## tetragonal intermetallic Mg5RhCu4 in P4/mmm
DFT-r2SCAN results
modulus of rigidity: 44.8 GPa
Young modulus: 114 GPa
Poisson's ratio σ: 0.27
mass density: 5.26 g/cm3
bulk modulus (K): 84.4 GPa
Ranganathan–Ostoja-Starzewski anisotropy index: 1.7

## monoclinic intermetallic Y3NiCu3 in C2/m
DFT-r2SCAN results
unscreened intraband plasma energy: 3.17 eV
smallest principal Drude plasma energy ħω_p: 2.54 eV
lowest plasmon frequency: 12.70 eV
−ε1/ε2 at 633 nm: 0.52
percentage of solar radiation absorbed by an opaque slab: 37 %
visible light transmittance of a 10 nm film: 31 %

## hexagonal intermetallic YAg3Zn2 in P6_3/mmc
DFT-r2SCAN results
elastic modulus c11: 137 GPa
elastic modulus c12: 85.4 GPa
elastic modulus c13: 58.3 GPa
elastic modulus c33: 94.8 GPa
elastic modulus c44: 23.5 GPa

## cubic CaMgNiH4 (calcium magnesium nickel hydride) in P2_13
DFT-r2SCAN results
energy spacing of the two uppermost valence bands: 0.00 eV

## orthorhombic Ra2PtH6 (radium platinum hydride) in Cmce
DFT-r2SCAN results
electron DOS effective mass: 1.1 m_0
conduction band effective density of states Nc at 300 K: 2.7e+19 cm^-3
E_CB2 − E_CB1: 0.00 eV
hole effective mass: 0.76 m_0
valence-band density-of-states effective mass: 9.3 m_0
VB effective density of states at 300 K: 7.1e+20 cm^-3

## monoclinic ScCo2Si3 (scandium cobalt silicide) in C2/m
DFT-r2SCAN results
colour parameter L*: 74
CIE 1976 a* coordinate: -1
CIELAB yellow-blue coordinate b*: 0.00
C* (CIELAB color): 1

## cubic intermetallic ZrWFe4 in F-43m
r2SCAN + SOC results
spin-only saturation magnetization μ₀M_s: 1.30 T

## rhombohedral intermetallic Sr2Pt7 in R-3m
DFT-r2SCAN results
reflectance at 450 nm: 58 %
reflectance at 550 nm: 62 %
reflectance at 633 nm: 64 %
reflectance at 650 nm: 65 %

## tetragonal Ni9AlAs2 (nickel aluminum arsenide) in P4/mmm
DFT-r2SCAN results
unscreened intraband plasma energy: 2.35 eV
smallest principal Drude plasma energy ħω_p: 1.91 eV
lowest plasmon frequency: 18.81 eV
−ε1/ε2 at 633 nm: 0.59
percentage of solar radiation absorbed by an opaque slab: 35 %
visible light transmittance of a 10 nm film: 21 %

## hexagonal intermetallic Ti2RhGa3 in P6_3/mmc
DFT-r2SCAN results
elastic modulus c11: 238 GPa
elastic modulus c12: 149 GPa
elastic modulus c13: 62.4 GPa
elastic modulus c33: 214 GPa
elastic modulus c44: 68.2 GPa

## Mn3FeO8 in P63mc
r2SCAN+U results
energy above the convex hull: 95 meV per atom
mass density: 4.69 g/cm3

## rhombohedral CaNiO8Se2 in R-3
r2SCAN+U results
calculated minimum direct band gap: 4.12 eV